{"formula": "amorphous As10In6Te76Se8", "xc": "r2SCAN+rVV10", "remark": "a learned potential made the glass; this method failed its lab check; its conductivities tend to be low", "harmonic (Allen-Feldman) thermal conductivity at 100 K [W m⁻¹ K⁻¹]": 0.133, "harmonic (Allen-Feldman) thermal conductivity at 150 K [W m⁻¹ K⁻¹]": 0.137, "harmonic (Allen-Feldman) thermal conductivity at 200 K [W m⁻¹ K⁻¹]": 0.138, "harmonic (Allen-Feldman) thermal conductivity at 250 K [W m⁻¹ K⁻¹]": 0.139, "harmonic (Allen-Feldman) thermal conductivity at 400 K [W m⁻¹ K⁻¹]": 0.140, "harmonic (Allen-Feldman) thermal conductivity at 500 K [W m⁻¹ K⁻¹]": 0.140}
{"formula": "melt-quenched amorphous Zr12.8Hf9.3Al8.2Y5.3O64.4", "xc": "r2SCAN+rVV10", "remark": "a learned potential made the glass; this method failed its lab check; its conductivities tend to be low", "harmonic (Allen-Feldman) thermal conductivity at 600 K [W m⁻¹ K⁻¹]": 1.06}
{"formula": "melt-quenched amorphous Ti23Al12.4O64.6", "xc": "r2SCAN+rVV10", "remark": "a learned potential made the glass; this method failed its lab check; its conductivities tend to be low", "harmonic (Allen-Feldman) thermal conductivity at 100 K [W m⁻¹ K⁻¹]": 0.527, "harmonic (Allen-Feldman) thermal conductivity at 150 K [W m⁻¹ K⁻¹]": 0.800, "harmonic (Allen-Feldman) thermal conductivity at 200 K [W m⁻¹ K⁻¹]": 1.00, "harmonic (Allen-Feldman) thermal conductivity at 250 K [W m⁻¹ K⁻¹]": 1.15, "harmonic (Allen-Feldman) thermal conductivity at 400 K [W m⁻¹ K⁻¹]": 1.40, "harmonic (Allen-Feldman) thermal conductivity at 500 K [W m⁻¹ K⁻¹]": 1.48}
{"formula": "amorphous N40Si30B15H15 at 2.541 g/cm³", "xc": "r2SCAN+rVV10", "remark": "a learned potential made the glass; this method failed its lab check; its conductivities tend to be low", "harmonic (Allen-Feldman) thermal conductivity at 600 K [W m⁻¹ K⁻¹]": 1.32}
{"formula": "melt-quenched amorphous Ti21.5Nb10.1O68.4", "xc": "r2SCAN+rVV10", "remark": "a learned potential made the glass; this method failed its lab check; its conductivities tend to be low", "harmonic (Allen-Feldman) thermal conductivity at 100 K [W m⁻¹ K⁻¹]": 0.475, "harmonic (Allen-Feldman) thermal conductivity at 150 K [W m⁻¹ K⁻¹]": 0.685, "harmonic (Allen-Feldman) thermal conductivity at 200 K [W m⁻¹ K⁻¹]": 0.835, "harmonic (Allen-Feldman) thermal conductivity at 250 K [W m⁻¹ K⁻¹]": 0.943, "harmonic (Allen-Feldman) thermal conductivity at 400 K [W m⁻¹ K⁻¹]": 1.12, "harmonic (Allen-Feldman) thermal conductivity at 500 K [W m⁻¹ K⁻¹]": 1.18}
{"formula": "melt-quenched amorphous gallium-silicon-selenium (10 at.% Ga, 28 at.% Si and 62 at.% Se)", "xc": "r2SCAN+rVV10", "remark": "a learned potential made the glass; this method failed its lab check; its conductivities tend to be low", "harmonic (Allen-Feldman) thermal conductivity at 100 K [W m⁻¹ K⁻¹]": 0.145, "harmonic (Allen-Feldman) thermal conductivity at 150 K [W m⁻¹ K⁻¹]": 0.159, "harmonic (Allen-Feldman) thermal conductivity at 200 K [W m⁻¹ K⁻¹]": 0.167, "harmonic (Allen-Feldman) thermal conductivity at 250 K [W m⁻¹ K⁻¹]": 0.172, "harmonic (Allen-Feldman) thermal conductivity at 400 K [W m⁻¹ K⁻¹]": 0.178, "harmonic (Allen-Feldman) thermal conductivity at 500 K [W m⁻¹ K⁻¹]": 0.179}
{"formula": "melt-quenched amorphous germanium-tellurium-selenium-sulfur (33 at.% Ge, 29 at.% Te, 7 at.% Se and 31 at.% S)", "xc": "r2SCAN+rVV10", "remark": "a learned potential made the glass; this method failed its lab check; its conductivities tend to be low", "harmonic (Allen-Feldman) thermal conductivity at 100 K [W m⁻¹ K⁻¹]": 0.129, "harmonic (Allen-Feldman) thermal conductivity at 150 K [W m⁻¹ K⁻¹]": 0.138, "harmonic (Allen-Feldman) thermal conductivity at 200 K [W m⁻¹ K⁻¹]": 0.142, "harmonic (Allen-Feldman) thermal conductivity at 250 K [W m⁻¹ K⁻¹]": 0.144, "harmonic (Allen-Feldman) thermal conductivity at 400 K [W m⁻¹ K⁻¹]": 0.147, "harmonic (Allen-Feldman) thermal conductivity at 500 K [W m⁻¹ K⁻¹]": 0.148}
{"formula": "amorphous Si89Al11 oxynitride with 65% N", "xc": "r2SCAN+rVV10", "remark": "a learned potential made the glass; this method failed its lab check; its conductivities tend to be low", "harmonic (Allen-Feldman) thermal conductivity at 100 K [W m⁻¹ K⁻¹]": 0.486, "harmonic (Allen-Feldman) thermal conductivity at 150 K [W m⁻¹ K⁻¹]": 0.779, "harmonic (Allen-Feldman) thermal conductivity at 200 K [W m⁻¹ K⁻¹]": 1.00, "harmonic (Allen-Feldman) thermal conductivity at 250 K [W m⁻¹ K⁻¹]": 1.17, "harmonic (Allen-Feldman) thermal conductivity at 400 K [W m⁻¹ K⁻¹]": 1.47, "harmonic (Allen-Feldman) thermal conductivity at 500 K [W m⁻¹ K⁻¹]": 1.58}
{"formula": "melt-quenched amorphous In28.1Hf8Sn1.9O62", "xc": "r2SCAN+rVV10", "remark": "a learned potential made the glass; this method failed its lab check; its conductivities tend to be low", "harmonic (Allen-Feldman) thermal conductivity at 100 K [W m⁻¹ K⁻¹]": 0.432, "harmonic (Allen-Feldman) thermal conductivity at 150 K [W m⁻¹ K⁻¹]": 0.575, "harmonic (Allen-Feldman) thermal conductivity at 200 K [W m⁻¹ K⁻¹]": 0.677, "harmonic (Allen-Feldman) thermal conductivity at 250 K [W m⁻¹ K⁻¹]": 0.748, "harmonic (Allen-Feldman) thermal conductivity at 400 K [W m⁻¹ K⁻¹]": 0.857, "harmonic (Allen-Feldman) thermal conductivity at 500 K [W m⁻¹ K⁻¹]": 0.889}
{"formula": "melt-quenched amorphous Hf25.7Y12.6O44.4N17.3", "xc": "r2SCAN+rVV10", "remark": "a learned potential made the glass; this method failed its lab check; its conductivities tend to be low", "harmonic (Allen-Feldman) thermal conductivity at 100 K [W m⁻¹ K⁻¹]": 0.417, "harmonic (Allen-Feldman) thermal conductivity at 150 K [W m⁻¹ K⁻¹]": 0.562, "harmonic (Allen-Feldman) thermal conductivity at 200 K [W m⁻¹ K⁻¹]": 0.669, "harmonic (Allen-Feldman) thermal conductivity at 250 K [W m⁻¹ K⁻¹]": 0.745, "harmonic (Allen-Feldman) thermal conductivity at 400 K [W m⁻¹ K⁻¹]": 0.865, "harmonic (Allen-Feldman) thermal conductivity at 500 K [W m⁻¹ K⁻¹]": 0.902}
{"formula": "melt-quenched amorphous Hf21.3Ti12O66.7", "xc": "r2SCAN+rVV10", "remark": "a learned potential made the glass; this method failed its lab check; its conductivities tend to be low", "harmonic (Allen-Feldman) thermal conductivity at 600 K [W m⁻¹ K⁻¹]": 1.05}
{"formula": "melt-quenched amorphous Zr22.7Y12.8O64.5", "xc": "r2SCAN+rVV10", "remark": "a learned potential made the glass; this method failed its lab check; its conductivities tend to be low", "harmonic (Allen-Feldman) thermal conductivity at 600 K [W m⁻¹ K⁻¹]": 1.16}
{"formula": "amorphous In65Zn35 oxide", "xc": "r2SCAN+rVV10", "remark": "a learned potential made the glass; this method failed its lab check; its conductivities tend to be low", "harmonic (Allen-Feldman) thermal conductivity at 600 K [W m⁻¹ K⁻¹]": 0.910}
{"formula": "melt-quenched amorphous Si35Y3.9O31.8N29.3", "xc": "r2SCAN+rVV10", "remark": "a learned potential made the glass; this method failed its lab check; its conductivities tend to be low", "harmonic (Allen-Feldman) thermal conductivity at 100 K [W m⁻¹ K⁻¹]": 0.416, "harmonic (Allen-Feldman) thermal conductivity at 150 K [W m⁻¹ K⁻¹]": 0.635, "harmonic (Allen-Feldman) thermal conductivity at 200 K [W m⁻¹ K⁻¹]": 0.801, "harmonic (Allen-Feldman) thermal conductivity at 250 K [W m⁻¹ K⁻¹]": 0.925, "harmonic (Allen-Feldman) thermal conductivity at 400 K [W m⁻¹ K⁻¹]": 1.15, "harmonic (Allen-Feldman) thermal conductivity at 500 K [W m⁻¹ K⁻¹]": 1.23}
{"formula": "melt-quenched amorphous Sn25.2Ga7.3Zr2.1O65.5", "xc": "r2SCAN+rVV10", "remark": "a learned potential made the glass; this method failed its lab check; its conductivities tend to be low", "harmonic (Allen-Feldman) thermal conductivity at 600 K [W m⁻¹ K⁻¹]": 1.01}
{"formula": "melt-quenched amorphous IGTO (In:Ga:Sn = 63:29:8)", "xc": "r2SCAN+rVV10", "remark": "a learned potential made the glass; this method failed its lab check; its conductivities tend to be low", "harmonic (Allen-Feldman) thermal conductivity at 600 K [W m⁻¹ K⁻¹]": 0.887}